Simulation summary

formula; space group; theory; remark; heat of formation [eV/atom]; experimental value
Cs2K3NaI6; Cm; r2SCAN; -; -1.79; -
CsNaCdO2; C2/c; r2SCAN; -; -1.35; -
CaSiO3-walstromite; -; BLYP; doubtful: it includes the strain energy of another functional's geometry; -3.14; formation enthalpy = -1635 kJ/mol (triclinic)
Y5Pt4; C2/m; r2SCAN; -; -1.23; -